{"formula": "O vacancy in the near-interface region of the SiO2/4H-SiC stack with polar interfaces, model 3", "case": "0.6 Å into the amorphous SiO2 from interface 2, the C face, (000-1), of 4H-SiC against SiO2, total charge 0, reaction: Si-C + H2 → Si-H + H-C", "xc": "HSE06", "remark": "one path at one site in one model; may include a change elsewhere in the stack; not checked against measurements", "initial-state energy relative to the isolated neutral site and gas-phase H2 [eV]": 0.13, "ETS relative to neutral site + H2(g) [eV]": 2.91, "final-state energy on the reaction path, measured from the unreacted neutral site and isolated H2 [eV]": 0.54}
{"formula": "oxygen vacancy near the a-HfO2/a-In3GaZn2O8 interface", "case": "2.0 Å into the amorphous In3GaZn2O8 from interface 2, total charge 0, reaction: the O vacancy + H2 → 2 H on its cations", "xc": "HSE06", "remark": "one path at one site in one model; only one step of a longer route, starting from an intermediate; not checked against measurements", "initial-state energy relative to the isolated neutral site and gas-phase H2 [eV]": 0.94, "ETS relative to neutral site + H2(g) [eV]": 1.53}
{"formula": "near-interface Ga-O bond (regular, non-defective) in the Al2SiO5/GaN(0001) stack", "case": "0.1 Å into the amorphous Al2SiO5 from interface 1, the Ga face, (0001), of GaN against Al2SiO5, total charge 0, reaction: Ga-O + H2 → Ga-H + H-O", "xc": "r²SCAN+rVV10", "remark": "one path at one site in one model; not checked against measurements", "initial-state energy relative to the isolated neutral site and gas-phase H2 [eV]": 0.76, "ETS relative to neutral site + H2(g) [eV]": 1.99}
{"formula": "normal, non-defective Si-O bond near the interface of HfO2/SiO2 on silicon(110)", "case": "1.0 Å into the amorphous SiO2 from interface 1, the upper (110) face of Si against SiO2, total charge 0, reaction: among the atoms of Si-O + H2, a step that breaks H-H and forms O-H and Si-H", "xc": "HSE06", "remark": "one path at one site in one model; may include a change elsewhere in the stack; the reactants have a lower arrangement; not checked against measurements", "initial-state energy relative to the isolated neutral site and gas-phase H2 [eV]": 0.91}
{"formula": "an O vacancy near the interface of amorphous La2O3 on amorphous SiO2", "case": "5.9 Å into the amorphous SiO2 from interface 1, total charge 0, reaction: Si-Si + H2 → Si-H + H-Si", "xc": "r²SCAN+rVV10", "remark": "one path at one site in one model; not checked against measurements", "initial-state energy relative to the isolated neutral site and gas-phase H2 [eV]": -0.15, "ETS relative to neutral site + H2(g) [eV]": 1.81, "final-state energy on the reaction path, measured from the unreacted neutral site and isolated H2 [eV]": -0.80}
{"formula": "pristine Zr-O bond near the interface of a monoclinic ZrO2(001) layer on amorphous SiO2", "case": "0.3 Å into the monoclinic ZrO2 from interface 1, total charge 0, reaction: Zr-O + H2 → Zr-H + H-O", "xc": "HSE06", "remark": "one path at one site in one model; not checked against measurements", "initial-state energy relative to the isolated neutral site and gas-phase H2 [eV]": 0.08, "ETS relative to neutral site + H2(g) [eV]": 1.70, "final-state energy on the reaction path, measured from the unreacted neutral site and isolated H2 [eV]": 1.11}
{"formula": "V_O defect in the interface region of HfO2 on Ge(001)", "case": "0.4 Å into the amorphous HfO2 from interface 1, the upper (001) face of Ge against HfO2, total charge 0, reaction: the O vacancy + H2 → 2 H on its cations", "xc": "r2SCAN", "remark": "one path at one site in one model; the bonds that change differ from those named; not checked against measurements", "initial-state energy relative to the isolated neutral site and gas-phase H2 [eV]": 0.04, "ETS relative to neutral site + H2(g) [eV]": 1.39, "final-state energy on the reaction path, measured from the unreacted neutral site and isolated H2 [eV]": -0.43}
{"formula": "regular Si-O bond near the interface of HfO2 on Si(001)", "case": "0.1 Å into the Si from interface 2, the lower (001) face of Si against HfO2, total charge 0, reaction: Si-O + H2 → Si-H + H-O", "xc": "HISS", "remark": "one path at one site in one model; not checked against measurements", "initial-state energy relative to the isolated neutral site and gas-phase H2 [eV]": 0.23, "ETS relative to neutral site + H2(g) [eV]": 2.73}